DFT results

At the DFT-r2SCAN level, ErY$_{2}$CuO$_{6}$ (No. 1) shows a shear modulus μ of 70 GPa and a Young's modulus of 182 GPa.